Q: What does MACE-MPA-0 (machine-learned potential) give for InGa5N4As2 (Cm, monoclinic) (+1.5% uniaxial strain along [010])?
A: The energy relative to the unstrained cell is 0.955 meV/atom and the uniaxial stress, positive in tension is 1.294 GPa.

Task: estimate the MACE-MPA-0 (machine-learned potential) result for LiNb2O5 (Cmmm) (+2.25% uniaxial strain along [010], other dimensions held).
Answer: energy relative to the unstrained cell 4.199 meV/atom and uniaxial stress, positive in tension 4.732 GPa

Q: What does PET-MAD-S 1.6 (machine-learned potential) give for HfZr2S6 (P-3m1, trigonal) (-3.6% biaxial strain in the (10-10) plane, other dimensions held)?
A: The energy relative to the unstrained cell is 36.43 meV/atom and the mean in-plane stress, positive in tension is -9.178 GPa.

Q: What does MACE-MPA-0 (machine-learned potential) give for MgPb2S2Se (Imm2) (+1.5% biaxial strain in the (100) plane)?
A: The energy relative to the unstrained cell is 3.391 meV/atom and the mean in-plane stress, positive in tension is 1.404 GPa.

Q: What does r2SCAN+D3(BJ) give for WMoS3Se (Cm, monoclinic) (+6.75% shear strain between [001] and [010])?
A: The energy relative to the unstrained cell is 23.13 meV/atom and the shear stress is 5.872 GPa.

Task: estimate the MACE-MPA-0+D3(BJ) (machine-learned potential) result for a 2D sheet of WMoS4 (+1% biaxial strain in its plane).
Answer: energy relative to the unstrained cell 3.490 meV/atom and mean in-plane stress, positive in tension 1.881 N/m

Q: What does MACE-MPA-0 (machine-learned potential) give for In3AlO6 (R3) (-1.2% biaxial strain in the (10-10) plane)?
A: The energy relative to the unstrained cell is 2.905 meV/atom and the mean in-plane stress, positive in tension is -3.288 GPa.

Task: estimate the PET-MAD-S 1.6 (machine-learned potential) result for LuH3O3 (P6_3, hexagonal) (+3% biaxial strain in the (11-20) plane).
Answer: energy relative to the unstrained cell 7.583 meV/atom and mean in-plane stress, positive in tension 4.999 GPa

Q: What does PBE+D3(BJ) give for In2TeSe (R3m) (-1.5% biaxial strain in the (0001) plane)?
A: The energy relative to the unstrained cell is 3.146 meV/atom and the mean in-plane stress, positive in tension is -1.049 GPa.

Task: estimate the EAM (force field) result for FeCo9 (Amm2, orthorhombic) (-1% uniaxial strain along [010]).
Answer: energy relative to the unstrained cell 0.408 meV/atom and uniaxial stress, positive in tension -1.589 GPa

Task: estimate the MACE-MPA-0 (machine-learned potential) result for PtNi3SiGe3 (Pm) (-1% biaxial strain in the (001) plane).
Answer: energy relative to the unstrained cell 1.776 meV/atom and mean in-plane stress, positive in tension -2.039 GPa

Task: estimate the PET-MAD-S 1.6 (machine-learned potential) result for rock-salt LaAs (-1.5% biaxial strain in the (110) plane, other dimensions held).
Answer: energy relative to the unstrained cell 6.523 meV/atom and mean in-plane stress, positive in tension -2.445 GPa

Q: What does DFT (PBEsol) give for Ga3Al5N3As5 (Cm) (+0.5% biaxial strain in the (100) plane)?
A: The energy relative to the unstrained cell is 0.384 meV/atom and the mean in-plane stress, positive in tension is 0.697 GPa.

Q: What does MACE-MPA-0 (machine-learned potential) give for CoNiTi2O6 (R3, rhombohedral) (+4.5% shear strain between [1-100] and [11-20])?
A: The energy relative to the unstrained cell is 5.149 meV/atom and the shear stress is 3.505 GPa.

Task: estimate the PET-OMat-S (machine-learned potential) result for LaInGa (P-6m2, hexagonal) (-0.75% biaxial strain in the (10-10) plane).
Answer: energy relative to the unstrained cell 0.968 meV/atom and mean in-plane stress, positive in tension -0.769 GPa

Q: What does r2SCAN meta-GGA give for PbZrO3 (Cmcm, orthorhombic) (+2.4% uniaxial strain along [100], other dimensions held)?
A: The energy relative to the unstrained cell is 6.261 meV/atom and the uniaxial stress, positive in tension is 6.005 GPa.

Task: estimate the DFT (PBEsol) result for Ta2NbN3 (P-6, hexagonal) (-0.5% biaxial strain in the (10-10) plane).
Answer: energy relative to the unstrained cell 1.193 meV/atom and mean in-plane stress, positive in tension -3.202 GPa

Task: estimate the DFT (PBE) result for Hg5Zn3S7Se (P3m1, trigonal) (-1% biaxial strain in the (11-20) plane).
Answer: energy relative to the unstrained cell 1.315 meV/atom and mean in-plane stress, positive in tension -0.812 GPa

Q: What does PET-MAD-S 1.6+D3(BJ) (machine-learned potential) give for Ga3AlAsSb3 (R3m, rhombohedral) (+1.5% biaxial strain in the (0001) plane)?
A: The energy relative to the unstrained cell is 4.903 meV/atom and the mean in-plane stress, positive in tension is 1.867 GPa.

Q: What does MACE-MPA-0 (machine-learned potential) give for WN (P6_3mc, hexagonal) (+2% biaxial strain in the (0001) plane)?
A: The energy relative to the unstrained cell is 10.70 meV/atom and the mean in-plane stress, positive in tension is 6.250 GPa.

Task: estimate the EAM (force field) result for Zr3Co8Al (R3m, rhombohedral) (-1.2% uniaxial strain along [0001]).
Answer: energy relative to the unstrained cell 1.213 meV/atom and uniaxial stress, positive in tension -2.362 GPa

Task: estimate the AM05 result for Zn2SSe (P3m1, trigonal) (+1.5% uniaxial strain along [11-20]).
Answer: energy relative to the unstrained cell 1.148 meV/atom and uniaxial stress, positive in tension 1.249 GPa

Task: estimate the DFT (PBEsol) result for rock-salt PbTe (Fm-3m, cubic) (+2.4% uniaxial strain along [001]).
Answer: energy relative to the unstrained cell 6.813 meV/atom and uniaxial stress, positive in tension 2.620 GPa

Q: What does GFN1-xTB (tight binding) give for GeSi3 (C2/m, monoclinic) (-1.5% uniaxial strain along [100])?
A: The energy relative to the unstrained cell is 2.087 meV/atom and the uniaxial stress, positive in tension is -1.980 GPa.

Q: What does MACE-MPA-0 (machine-learned potential) give for MgZnSi2N4 (P2_1, monoclinic) (-1.5% uniaxial strain along [001])?
A: The energy relative to the unstrained cell is 1.893 meV/atom and the uniaxial stress, positive in tension is -3.780 GPa.

Task: estimate the PET-OMAD-S (machine-learned potential) result for In4AlPAs4 (Cm, monoclinic) (-3% biaxial strain in the (010) plane).
Answer: energy relative to the unstrained cell 16.58 meV/atom and mean in-plane stress, positive in tension -3.341 GPa

Q: What does Stillinger-Weber (force field) give for zinc blende ZnS (-2% biaxial strain in the (001) plane)?
A: The energy relative to the unstrained cell is 5.159 meV/atom and the mean in-plane stress, positive in tension is -2.321 GPa.

Task: estimate the PBE+D3(BJ) result for β-GaS (-2.25% biaxial strain in the (0001) plane, other dimensions held).
Answer: energy relative to the unstrained cell 10.72 meV/atom and mean in-plane stress, positive in tension -3.499 GPa

Task: estimate the BLYP result for In3P2Sb (Imm2, orthorhombic) (+2.25% shear strain between [010] and [100]).
Answer: energy relative to the unstrained cell 0.857 meV/atom and shear stress 0.383 GPa

Task: estimate the rVV10 result for Si2GeSn (R3m, rhombohedral) (+2.4% uniaxial strain along [1-100]).
Answer: energy relative to the unstrained cell 4.208 meV/atom and uniaxial stress, positive in tension 2.208 GPa

Task: estimate the PBE+D3(BJ) result for a sheet of GeSSe (-1.5% biaxial strain in its plane).
Answer: energy relative to the unstrained cell 5.759 meV/atom and mean in-plane stress, positive in tension -1.316 N/m

Task: estimate the PET-OMAD-S (machine-learned potential) result for Li2PtF6 (P4_2/mnm, tetragonal) (+3% biaxial strain in the (001) plane, other dimensions held).
Answer: energy relative to the unstrained cell 6.453 meV/atom and mean in-plane stress, positive in tension 2.919 GPa